First-principles data

clean, 2×1-reconstructed (001) face of silicon, band of the symmetric Si-Cl stretch of Cl bonded to Si (mixed with the Si-Si stretch of SiH bonded to two Cl and Si; one mode per cell) at the reacting site after the step SiH2Cl2(g) → SiHCl2* + H* (at the two atoms of one dimer (bare Si and bare Si)), 2.4 nm² cell by r2SCAN+rVV10 (remark: the product may have lower forms) -> mean length of the bonds involved in the stretch 2.052 Å, Cartesian force constant of the bonded pair projected onto the bond axis 14.7 eV/Å², contribution of the assigned motion to the band 50 %